{"compound": "PbCdSe2", "space_group": "P63mc", "system": "-1.5% uniaxial strain along [11-20]", "method": "DFT-LDA", "reciprocal of the direction-averaged inverse hole effective mass [m0]": 1.055, "total energy per atom referenced to zero strain [meV/atom]": 0.521, "σ (uniaxial, tension positive) [GPa]": -0.413}
{"compound": "InAl4As4Sb", "space_group": "R3m", "system": "-0.5% biaxial strain in the (0001) plane", "method": "SCAN", "reciprocal of the direction-averaged inverse hole effective mass [m0]": 0.253}
{"compound": "Ta3Pb4NaO12", "space_group": "Im-3m", "method": "r²SCAN+rVV10", "reciprocal of the direction-averaged inverse hole effective mass [m0]": 0.547}
{"compound": "MgS (magnesium sulfide)", "space_group": "Cmcm", "method": "DFT-LDA", "reciprocal of the direction-averaged inverse hole effective mass [m0]": 0.763}
{"compound": "C10H12Sb2O4", "space_group": "P-1", "method": "r²SCAN+D3(BJ)", "remark": "doubtful", "reciprocal of the direction-averaged inverse hole effective mass [m0]": 4.659}
{"compound": "Sc2Ba2O5", "space_group": "P4/mmm", "system": "at 3 GPa", "method": "HSE06 hybrid DFT", "remark": "doubtful", "reciprocal of the direction-averaged inverse hole effective mass [m0]": 1.136}
{"compound": "LiNaGe2Cl6", "space_group": "R3", "method": "vdW-DF2", "reciprocal of the direction-averaged inverse hole effective mass [m0]": 0.951}
{"compound": "MgC2", "space_group": "P42/mnm", "system": "+3% biaxial strain in the (100) plane, other dimensions held", "method": "HLE17", "remark": "doubtful", "reciprocal of the direction-averaged inverse hole effective mass [m0]": 2.846}
{"compound": "C16H6F4N2O2", "space_group": "P21/c", "system": "at 2 GPa", "method": "rVV10", "remark": "doubtful", "reciprocal of the direction-averaged inverse hole effective mass [m0]": 3.631}
{"compound": "ScTaO4 (scandium tantalate)", "space_group": "P21", "system": "+1.5% shear strain between [100] and [010]", "method": "DFT-LDA", "remark": "doubtful: the cell may not be fully relaxed", "reciprocal of the direction-averaged inverse hole effective mass [m0]": 3.403}
{"compound": "Al2TiO5 (aluminum titanate)", "space_group": "Pnnm", "system": "at 10 GPa", "method": "MS2", "remark": "doubtful", "reciprocal of the direction-averaged inverse hole effective mass [m0]": 3.293}
{"compound": "cadmium gallate spinel", "system": "at 4 GPa", "method": "GLLB-SC", "remark": "doubtful", "reciprocal of the direction-averaged inverse hole effective mass [m0]": 1.772}